optB88-vdW//rev-vdW-DF2 run on I transfer from adsorbed SiIOC(CH3)(CHC(CH3)(O)) to the Si-terminated IrSi(011) surface (lattice constants b < a < c) to give SiOC(CH3)(CHC(CH3)(O))* and I* (remark: not checked against measurements) finished: reaction energy (each species adsorbed separately) = 0.33 eV
r2SCAN+rVV10 run on a shorted capacitor of tetragonal (P4mm) BaTiO3 (001) between Ru-ended RuAl(001) electrodes, 17 cation planes thick, ending in TiO2, CsCl-type RuAl strained to fit the film, abrupt single-domain model (remark: the same calculation in HSE06 missed its lab check; the electrode is strained by up to 5.9%; carriers spilled into the film in r2SCAN+rVV10, so barriers and fields reflect a pinned band edge, not the interface) finished: electron barrier (interface that the polarization points away from) = 0.60 eV, electron barrier (interface that the polarization points toward) = -0.07 eV, hole barrier (interface that the polarization points away from) = 1.61 eV, hole barrier (interface that the polarization points toward) = 2.28 eV
RPBE//rev-vdW-DF2 run on the reaction SiHCl* → SiH* + Cl* on Si-terminated HfSi(210) (axes b < c < a) finished: activation barrier from the adsorbed reactant = 0.16 eV
r²SCAN run on Mo3Al [Pm-3n], Cl trapped at a vacancy of Al, Cl next to 11 Mo finished: vibrational energy ħω of Cl in the fixed host (lowest of three modes) = 14 meV, vibrational energy ħω of Cl in the fixed host (middle of three modes) = 16 meV, vibrational energy ħω of Cl in the fixed host (highest of three modes) = 27 meV
BEEF-vdW on rescaled rev-vdW-DF2 geometries run on substitutional Ti at the Ni site 0.1 Å below the Ni/Si-terminated NiSi(010) surface, axis convention b < a < c, Ti relaxes away from the substitutional site (remark: the same calculation in rev-vdW-DF2 missed its lab check on pure metals) finished: substitution energy (Ti taken from solid Ti, Ni returned to ferromagnetic solid Ni) = 0.17 eV, segregation energy (from the like site 5.0 Å deep, negative if this site is favored) = -1.10 eV
PBEsol on r2SCAN geometries run on an extra Na atom in borophosphosilicate glass with three B and two P to 14 Si, Fermi level at mid-gap (remark: not checked against measurements; the glass is a bond-switching model) finished: most stable charge state = 1 e
HSE06 run on interstitial oxygen in amorphous indium gallium zinc oxide (In:Ga:Zn = 1:2:1), peroxo site, q = 0 geometry: d(O–Ga) = 1.87 Å, d(O–Zn) = 2.22 Å, d(O′–Zn) = 1.96 Å, d(O′–In) = 2.15 Å (remark: a learned potential made the glass; not checked against measurements, and a related check on crystals missed; a single hole may be bound too weakly; one site in one model) finished: transition level below conduction band (0/-1) = 0.37 eV, transition level below conduction band (-1/-2) = 1.67 eV, transition level above valence band (0/-1) = 2.44 eV, transition level above valence band (-1/-2) = 1.14 eV
scalar-relativistic MP2 run on neutral Ne atom interacting with a neutral Hf atom in vacuum, lowest state found, E(AB) − E(A) − E(B) (remark: not checked against measurements; lacks spin-orbit coupling, which matters here) finished: interaction energy (1.6 Å apart) = 5.853 eV, interaction energy (1.8 Å apart) = 2.684 eV, interaction energy (2 Å apart) = 1.351 eV, interaction energy (2.2 Å apart) = 0.787 eV, interaction energy (2.4 Å apart) = 0.503 eV, interaction energy (2.6 Å apart) = 0.327 eV
rev-vdW-DF2 run on CH3N(CH)CH3 on δ-Ni2Si(100), Ni-terminated, in the b < a < c axis setting finished: shortest bond from adsorbate C to surface Ni = 1.85 Å, longest C-N bond length within the adsorbate = 1.46 Å
r2SCAN+rVV10//rev-vdW-DF2 run on the reaction SiHI* → SiI* + H* on Si-terminated C49-TiSi2(021) (axes a < c < b) (remark: the same calculation in rev-vdW-DF2 missed its lab check) finished: activation barrier from the adsorbed reactant = 0.36 eV
PBEsol on rescaled r2SCAN geometries run on TaN [P-6m2], C migration by the interstitial mechanism, at rest C takes a site of N and pushes that atom out (remark: not checked against measurements; a lower path may have been missed) finished: migration barrier for diffusion within the (001) plane (without zero-point energy) = 2.42 eV, migration barrier for diffusion within the (001) plane (with zero-point energy from r2SCAN) = 2.35 eV
r2SCAN+rVV10//rev-vdW-DF2 run on B1 W2 [I4/mcm] (remark: not checked against measurements) finished: formation energy = -0.27 eV per atom [expt.: formation enthalpy = -65.3 kJ/mol, or -0.226 eV/atom (tetragonal C16 CuAl2-type, 298 K)]
LDA on r2SCAN geometries run on C1 Ti1 [Fm-3m], (111) CTB centred on an anion layer (remark: not checked against measurements) finished: fault energy = 1860 mJ/m²
LAK run on Nb3 Si1 [I-4], r²SCAN geometry finished: product ρλ of resistivity and mean free path (constant mean free path, along a) = 30.5 ×10⁻¹⁶ Ω m², product ρλ of resistivity and mean free path (constant mean free path, along c) = 52.7 ×10⁻¹⁶ Ω m², product ρλ of resistivity and mean free path (constant mean free path, from the conductivity's mean over directions) = 35.5 ×10⁻¹⁶ Ω m²
ωB97M-V//ωB97X-D3(BJ) run on gaseous Si(SH)4, name: tetrakis(sulfanyl)silane (remark: not checked against measurements) finished: vertical ionization energy = 9.76 eV, adiabatic ionization energy = 9.07 eV, adiabatic electron affinity = 0.26 eV, anion vertical detachment energy = 1.94 eV
optB88-vdW//rev-vdW-DF2 run on bond scission of adsorbed CH3N that gives CH2N* and H* on ruthenium (10-15) (remark: the same calculation in rev-vdW-DF2 missed its lab check) finished: activation barrier from the adsorbed reactant = 0.67 eV